DFT results

N12 run on LaCu₂GeSi (space group I4mm, no. 107), As_Si center, substituted fraction x = 1/5 (remark: doubtful: it includes the strain energy of another functional's geometry) finished: ΔE_sub = -0.07 eV
HSE06 run on LuNiPb (space group P6̄2m, no. 189) finished: calculated electronic band gap = 0.00 eV
MVS run on LuBiO₄ (space group I4₁/a, no. 88) finished: electron band mass = 0.32 mₑ
r²SCAN+rVV10 run on 4H-tin(IV) sulfide, Au_Sn center, substituted fraction x = 1/18 finished: ΔE_sub = 2.38 eV
revTPSS run on Cs2KMoBrCl5 (space group I4mm) (remark: doubtful: it includes the strain energy of another functional's geometry) finished: E_form = -1.52 eV per atom
HSE06 run on Ti3Se4 (space group C2/m) finished: density of states within about 0.2 eV of the Fermi energy = 0.464 states/eV per atom
PBEsol run on cuprite copper(I) oxide, (311) surface, film 3.8 angstroms in thickness finished: calculated smallest direct gap = 0.463 eV [experimental value: bulk Cu2O (Pn-3m): band gap 2.02 eV]
HSE06 run on MgNbCo₂ (space group Fm3̄m, no. 225), (110) surface, film 10.6 angstroms in thickness finished: calculated electronic band gap = 0.00 eV
r2SCAN run on SnGe3 (space group I-42d), (110) surface, 6.3 Å film, hydrogen-capped finished: calculated smallest direct gap = 1.678 eV
HSE06 run on Mg₁₄GaSn (space group Amm2, no. 38), V_Mg⁰ center (site 5 of 7), 32-atom supercell, elemental reference states (remark: doubtful: it includes the strain energy of another functional's geometry) finished: defect formation enthalpy ΔH_f = 0.66 eV
SevenNet-l3i5 (machine-learned potential) run on Mg2Sc2Pd (space group I4/mmm) finished: bulk modulus = 49 GPa
r²SCAN+rVV10 run on HfNi₃Ge₂ (space group P6₃/mmc, no. 194), (101̄0) surface, film 7.0 angstroms in thickness finished: WF = 4.73 eV
HSE06 run on 6H-zinc sulphide (space group P6₃mc, no. 186), Re_Zn center (site 1 of 3), substituted fraction x = 1/18 finished: calculated widest gap in the density of states around E_F = 1.160 eV, calculated ε(lowest unoccupied) − ε(highest occupied) = 0.000 eV, M_tot per cell = 1 μ_B, largest single-site spin moment (m_max) = 0.606 μ_B [experimental value: undoped ZnS (6H, P63mc): band gap 3.84 eV]
r2SCAN run on Y₃Ag₂In (space group P4/mmm, no. 123), (110) surface, film 5.1 angstroms in thickness finished: density of states within about 0.2 eV of the Fermi energy = 1.323 states/eV per atom
WC run on IrZn₂Ge (space group P6₃/mmc, no. 194) finished: calculated electronic band gap = 0.00 eV
MS-B86bl run on cubic tantalum monocarbide finished: density of states within about 0.4 eV of the Fermi energy = 0.306 states/eV per atom